Ag6NbSbSe6Te2 [R3m] was studied in HSE06 hybrid DFT, where its energy relative to the composition-weighted average of Ag₃NbSe₃Te and Ag₃SbSe₃Te in their R3m forms equals -0.968 meV/atom.